Au3Ag2In2Sb3 (C2/m), on the lattice of Au3Ag2In2Bi3 by PBEsol -> mean NN distance 2.830 Å, mean first-shell distance ⟨R⟩ for the Sb site 3.324 Å
WAs2 (tungsten diarsenide) (C2/m), +3% uniaxial strain along [100], other dimensions held by PBE -> mean NN distance 2.608 Å, shortest As nearest-neighbour distance 2.547 Å, longest center-to-vertex distance in the As coordination polyhedron 3.029 Å
TaCrN2 (P-6m2), on the lattice of TaVN2 by PBEsol -> mean NN distance 2.112 Å, ⟨d⟩ from the Cr site to its 6 NNs 2.086 Å
InGaAlAs3 (Imm2), on the lattice of InGaAlP3 by PBEsol -> mean NN distance 2.397 Å, ⟨d⟩ from the As site to its 4 NNs 2.424 Å
GaInAsBi (R3m), on the lattice of GaInAsSb by PBE -> mean NN distance 2.574 Å, ⟨d⟩ from the Bi site to its 4 NNs 2.756 Å
Y6ScInN8 (C2/m), +2.25% uniaxial strain along [001], other dimensions held by PBE -> mean NN distance 2.405 Å, shortest Y nearest-neighbour distance 2.384 Å, longest center-to-vertex distance in the Y coordination polyhedron 2.485 Å
AuPd3 (Pm-3m), on the lattice of AuAg3 by PBEsol -> mean NN distance 2.866 Å, ⟨d⟩ from the Pd site to its 12 NNs 2.866 Å
Ni3Au2Cd3 (Pmmm), +2.25% shear strain between [100] and [001] by PBE -> mean NN distance 2.732 Å, shortest Ni nearest-neighbour distance 2.693 Å, longest center-to-vertex distance in the Ni coordination polyhedron 2.944 Å